First-principles data

Compound & Space group & System & lab value & Method & Remark & Result \\
\hline
α-SnS(010) surface & No. 62 & 4.0 Å thick film & SnS (Pnma): ionisation energy = 4.71 eV (single crystal, 300 K, XPS) & revPBE & - & VBM depth below vacuum 5.0 eV \\
Ni2Cu3Al5 & Cm & - & - & optB88-vdW & - & average DOS within approximately ±0.4 eV of the Fermi level 0.286 states/eV per atom \\
Pt2PdNiSi4 & No. 6 & Fe(Ni), 1-in-4 replacement & - & r²SCAN & doubtful: it includes the strain energy of another functional's geometry & ΔE_sub 0.4 eV \\
CsRbZrCl6 & F-43m & neutral Li interstitial, 36-atom cell & - & PBE & - & total magnetic moment per cell 1 Bohr magnetons; maximum spin magnetic moment on a single atom 0.195 Bohr magnetons \\
In4AlP3Sb2 & R3m & (11-20) surface, 8.6 Å film & - & PBEsol & - & surface energy per unit area 0.5 J/m2 \\
Zr2TiN3 & No. 164 & Mn(Ti), 1-in-4 replacement & - & PBEsol & - & spin polarisation in the vicinity of the Fermi level 9.45 % \\
TaRe(100) surface & No. 65 & 7.9 Å thick film & - & PBE & doubtful: it includes the strain energy of another functional's geometry & surface energy per unit area 3.5 J/m2 \\
CdSnS2 & No. 160 & two-dimensional (2D) nanosheet, number of layers: 3 & - & rev-vdW-DF2 & doubtful & conduction band minimum below the vacuum level 6.1 eV \\
Al2O3 & R3m & neutral O vacancy (site 2 of 3), 35-atom cell & undoped Al2O3 (phase not stated): band gap = 9.2 eV & PBE & - & calculated largest energy gap near the Fermi level 3.071 eV; calculated electronic gap between occupied and empty levels 3.071 eV \\
InAl4P3As2 & Cm & neutral P vacancy (site 2 of 3), 30-atom cell & - & PBE & - & average displacement of first-nearest-neighbor atoms away from the defect site -0.146 Å; greatest distance moved by any host atom 0.530 Å \\
Be4TiV & No. 216 & Zr(Ti), 25% Zr doping & - & RPBE & - & average DOS within approximately ±0.4 eV of the Fermi level 0.569 states/eV per atom; spin polarisation in the vicinity of the Fermi level -36.69 %; total magnetic moment per cell 9.265 Bohr magnetons; maximum spin magnetic moment on a single atom 1.459 Bohr magnetons \\
InGaSe3 & No. 160 & two-dimensional (2D) nanosheet, 1L & - & PBE+D3(BJ) & - & cleaving energy 0.4 J/m2 \\
CsPbCl3 & No. 160 & - & - & PBEsol & - & calculated band gap 1.8 eV \\
NaCuCl2 & No. 156 & - & - & PBE & - & calculated minimum direct energy gap 0.995 eV \\
WMo2(0001) surface & No. 164 & 13.6 Å thick film & - & r²SCAN & - & work function φ 4.1 eV \\
SnGeSi2O8 & Immm & - & - & WC & - & electron effective mass m* 0.31 m₀ \\
NaLiTaNbO6 & No. 146 & - & - & MACE-MPA-0 (machine-learned potential) & - & θD from elastic constants 460.6 K \\
NaSc3HgSb2As2 & No. 35 & - & - & PBE0 & doubtful: it includes the strain energy of another functional's geometry & ΔE_mix vs. P-43m NaSc3HgSb4 and P-43m NaSc3HgAs4 2.220 meV atom⁻¹ \\
Ta5NbN3 & No. 8 & neutral Ta(i), 27-atom supercell, referenced to the pure elements & - & r²SCAN & - & E_f 9.6 eV \\
beta-Nb2N & No. 162 & Ta(Nb), 1-in-18 replacement & - & PBEsol & - & unit-cell parameter a 5.266 Å; lattice constant c 4.944 Å; ⟨d⟩ from the doped site to its 3 NNs 2.138 Å; relative change in volume per atom -0.049 % \\
Sn3TeSe5 & - & sheet & - & PBEsol+D3(BJ) & - & direction-averaged hole mass mh (harmonic mean) 0.375 m₀ \\
CdF2 & - & neutral F vacancy in a sheet, 36-atom cell & - & PBE & doubtful: the moment doesn't fit the electron count, so bands are partly filled on this k-mesh & total magnetic moment per cell 0.500 Bohr magnetons; maximum spin magnetic moment on a single atom 0.028 Bohr magnetons \\
AgCuO(100) surface & No. 95 & 4.4 Å thick film & - & optB88-vdW & - & surface energy per unit area 0.9 J/m2 \\
BP & - & (10-10) slab, ≈8 Å thick, B → In substitution at the outermost B sites & - & PBE & - & work function φ 4.2 eV \\